ordered In0.5Al0.5Bi (P3m1) by GGA-PBE → single-crystal elastic constant C44 14.08 GPa, polycrystalline Poisson's ratio ν (Hill average) 0.290, polycrystalline longitudinal elastic wave velocity vl 2.978 km/s, polycrystalline shear wave velocity 1.619 km/s, ΘD (elastic) 161.9 K
Ga7P6As (R3m) by PET-MAD-S 1.6 (machine-learned potential) → single-crystal elastic constant C44 42.57 GPa, polycrystalline Poisson's ratio ν (Hill average) 0.238, empirically estimated Vickers hardness 7.271 GPa, polycrystalline longitudinal elastic wave velocity vl 5.693 km/s, polycrystalline shear wave velocity 3.339 km/s, ΘD (elastic) 402.3 K
α-cristobalite GeO2 (P4_12_12) by CHGNet 0.3.0 (machine-learned potential) → single-crystal elastic constant C44 32.82 GPa, polycrystalline Poisson's ratio ν (Hill average) 0.111, polycrystalline longitudinal elastic wave velocity vl 3.506 km/s, polycrystalline shear wave velocity 2.318 km/s, ΘD (elastic) 305.0 K; vs experiment: GeO2 (amorphous): Poisson's ratio 0.214 (glass), longitudinal speed of sound 3.61 km/s (290 K); GeO2 (rutile, P42/mnm): transverse speed of sound 4.9 km/s (298 K); GeO2 (tetragonal, P42/mnm): Debye temperature 870 K
PbSnI6 (R3) by PET-OMat-S+D3(BJ) (machine-learned potential) → single-crystal elastic constant C44 5.69 GPa, polycrystalline Poisson's ratio ν (Hill average) 0.287
Al2Co (P-3m1) by MACE-MPA-0 (machine-learned potential) → single-crystal elastic constant C44 43.62 GPa, polycrystalline Poisson's ratio ν (Hill average) 0.313, polycrystalline longitudinal elastic wave velocity vl 6.170 km/s, polycrystalline shear wave velocity 3.222 km/s, ΘD (elastic) 450.4 K
h-ScN (P6_3/mmc), initialized in the wurtzite phase by PET-OMat-S+D3(BJ) (machine-learned potential) → single-crystal elastic constant C44 128.6 GPa, relative total energy (P63/mmc phase taken as zero) 0.00 meV per atom, polycrystalline Poisson's ratio ν (Hill average) 0.303, polycrystalline longitudinal elastic wave velocity vl 8.473 km/s, polycrystalline shear wave velocity 4.506 km/s, ΘD (elastic) 632.9 K; vs experiment: ScN (Fm-3m): Debye temperature 721 K
ZnCa2O2Cl2 (I4/mmm) by SevenNet-0 (machine-learned potential) → single-crystal elastic constant C44 24.96 GPa, polycrystalline Poisson's ratio ν (Hill average) 0.284, polycrystalline longitudinal elastic wave velocity vl 5.468 km/s, polycrystalline shear wave velocity 3.005 km/s, ΘD (elastic) 389.4 K
Al3NPAs (P3m1) by DFT-LDA → single-crystal elastic constant C44 41.76 GPa, polycrystalline Poisson's ratio ν (Hill average) 0.304, empirically estimated Vickers hardness 6.536 GPa, polycrystalline longitudinal elastic wave velocity vl 6.890 km/s, polycrystalline shear wave velocity 3.653 km/s, ΘD (elastic) 471.4 K
InNaO (P4/mmm) by SevenNet-0 (machine-learned potential) → single-crystal elastic constant C44 21.32 GPa, polycrystalline Poisson's ratio ν (Hill average) 0.250, polycrystalline longitudinal elastic wave velocity vl 3.982 km/s, polycrystalline shear wave velocity 2.300 km/s, ΘD (elastic) 293.4 K
TiMg2SiO6 (R3) by MACE-MPA-0 (machine-learned potential) → single-crystal elastic constant C44 77.11 GPa, polycrystalline Poisson's ratio ν (Hill average) 0.264, polycrystalline longitudinal elastic wave velocity vl 8.852 km/s, polycrystalline shear wave velocity 5.015 km/s, ΘD (elastic) 776.0 K
CuAg (P4/mmm) by EAM (force field) → single-crystal elastic constant C44 57.51 GPa, polycrystalline Poisson's ratio ν (Hill average) 0.349, polycrystalline longitudinal elastic wave velocity vl 4.527 km/s, polycrystalline shear wave velocity 2.178 km/s, ΘD (elastic) 298.0 K
Cu5Co6Ru3 (P3m1) by PET-OMat-S (machine-learned potential) → single-crystal elastic constant C44 65.30 GPa